According to DFT (LDA), YInAlGaO6 [R3] has a harmonic average of the effective mass of holes over crystal directions of 2.101 m0.

At the rev-vdW-DF2 level, orthorhombic tungsten molybdenum telluride WMo3Te8 [Pmm2] (remark: doubtful) shows a harmonic average of the effective mass of holes over crystal directions of 1.518 m0.

According to PBE+D3(BJ), Mo3SeS5 [Cm] has a harmonic average of the effective mass of holes over crystal directions of 0.722 m0.

According to DFT (LDA), Ti2N2ClBr [Pmm2] has a harmonic average of the effective mass of holes over crystal directions of 0.262 m0.